Computed values

crystal; space group; system; theory; result
trigonal Dy2CF2; P-3m1; -; r²SCAN; volume 14.6 Å³/atom
Ti4Fe3Co; R-3m; (11-23) surface; r²SCAN; work function 3.97 eV
orthorhombic SrPtO3; Pnma; -; HSE06 with spin-orbit coupling; theoretical band gap 1.60 eV
(011)-oriented orthorhombic Zr2Mn2FeAl surface; Cmcm; -; r²SCAN; work function 3.48 eV
Y2Ag2In; P4/mbm; -; r²SCAN; bulk modulus 73 GPa
orthorhombic Ce2Ir3Al9; Cmcm; -; r²SCAN; "largest atomic moment 0.71 μB; magnetisation 0.00 T; size of the spin polarisation at Fermi level 0.00 %; lead of parallel spins over the best other order -13 meV per magnetic atom"
(111)-oriented orthorhombic Ba2SnSe3F2 surface; Pnma; -; r2SCAN+rVV10; surface energy 0.56 J/m2
Zr5Ni2; P63/mmc; -; r²SCAN; "density 7.01 g/cm³; energy above competing phases 103 meV/atom; cohesive energy 5.55 eV/atom; states at Fermi level 1.18 per eV per atom"
(221)-oriented cubic MgPt3 surface; Pm-3m; -; GGA-PBEsol; work function 4.73 eV
trigonal Ni6AuGe2; P-3m1; -; r²SCAN; volume 11.9 Å³/atom
tetragonal Zr2ZnGa5; I-4m2; -; r²SCAN; volume 17.0 Å³/atom
hexagonal KCuTe; P6_3/mmc; -; the study of doping limits (r2SCAN+rVV10, against HSE06's band edges); "p-type doping limit above the valence-band top -1.33 eV; n-type doping limit below the conduction-band bottom 1.29 eV"
orthorhombic Ca2Ni2O5; Pbam; -; r²SCAN; "largest atomic moment 0.79 μB; magnetisation 0.00 T; size of the spin polarisation at Fermi level 0.00 %; lead of parallel spins over the best other order -9 meV per magnetic atom"
tetragonal CsIr2Ge2; I4/mmm; -; r²SCAN; "shear modulus 26 GPa; Young's modulus 66 GPa"
orthorhombic ordered Cd0.75Zn0.25O; Pmn2_1; -; r2SCAN+rVV10; "density 6.52 g/cm³; energy above competing phases 89 meV/atom; cohesive energy 3.45 eV/atom"
hexagonal Tb3H5Se2; P6_3/mmc; -; r²SCAN; "shear modulus 64 GPa; Young's modulus 155 GPa"